Calculations on MnOsAl in P4/nmm with DFT (PBEsol) yield a softest optical mode frequency at q = 0 (negative if unstable) of 124.0 cm-1.
Calculations on Mg2Zn3S4Te in R3m (+1.5% biaxial strain in the (0001) plane) with hybrid DFT (HSE06) yield a softest optical mode frequency at q = 0 (negative if unstable) of 32.58 cm-1.
With PET-OMat-S (machine-learned potential), we obtain for ordered ZnSe₀.₂₅Te₀.₇₅ in R3m a softest optical mode frequency at q = 0 (negative if unstable) of 31.30 cm-1.
With PET-OMAD-S (machine-learned potential), we obtain for ZrAuGa in F-43m a softest optical mode frequency at q = 0 (negative if unstable) of 170.2 cm-1, an average lattice thermal conductivity at 300 K of 14.34 W/(m K) and a mean phonon thermal conductivity κ_ph at 300 K, excluding phonon-isotope scattering of 14.58 W/(m K).
Calculations on TaZr3C2N2 in Cmmm with PET-OMAD-S (machine-learned potential) yield a softest optical mode frequency at q = 0 (negative if unstable) of 124.8 cm-1.
Calculations on In3Bi2 in P-3m1 (on the lattice of In3Sb2) with DFT (r2SCAN) yield a softest optical mode frequency at q = 0 (negative if unstable) of 42.89 cm-1.
With DFT (PBEsol), we obtain for CuGaAl in F-43m a softest optical mode frequency at q = 0 (negative if unstable) of 191.2 cm-1, an electron-phonon coupling strength λ of 0.317 and a 300 K electron mean free path of 20.03 nm.
Calculations on MoRhNi in P63/mmc with PET-OMat-S (machine-learned potential) yield a softest optical mode frequency at q = 0 (negative if unstable) of -33.06 cm-1.
With DFT (r2SCAN), we obtain for dhcp Pd (+0.8% uniaxial strain along [11-20]) a softest optical mode frequency at q = 0 (negative if unstable) of 46.33 cm-1.
Calculations on Sn₂F₃Br in Cmcm with DFT (r2SCAN) yield a softest optical mode frequency at q = 0 (negative if unstable) of -33.64 cm-1, an average ε_∞ of 3.993 and a n_avg (long-wavelength limit, mean over directions) of 1.998.
With PET-OMat-S (machine-learned potential), we obtain for Ni₂CuZn in C2/m a softest optical mode frequency at q = 0 (negative if unstable) of 129.5 cm-1.
With SevenNet-0 (machine-learned potential), we obtain for Ba₅Te₃SSe in Cm a softest optical mode frequency at q = 0 (negative if unstable) of 35.96 cm-1.
Calculations on rhombohedral LaCuO₃ (+2.4% uniaxial strain along [11-20], other dimensions held) with DFT (r2SCAN) yield a softest optical mode frequency at q = 0 (negative if unstable) of 51.18 cm-1.
With DFT (PBEsol), we obtain for LiAuGe₂ in P-6m2 a softest optical mode frequency at q = 0 (negative if unstable) of -63.36 cm-1.
Calculations on Mg₂Hf₂Pd in I4/mmm with PET-OMAD-S (machine-learned potential) yield a softest optical mode frequency at q = 0 (negative if unstable) of 66.79 cm-1.
Calculations on ScGaF₆ in R-3 with DFT (PBEsol) yield a softest optical mode frequency at q = 0 (negative if unstable) of 65.23 cm-1, an average ε_∞ of 2.274, a n_avg (long-wavelength limit, mean over directions) of 1.508 and a birefringence (n_e − n_o) of 0.005.